Computed values

In4S2Se3Te (space group Pm) by r2SCAN+D3(BJ) -> formation enthalpy -0.64 eV/atom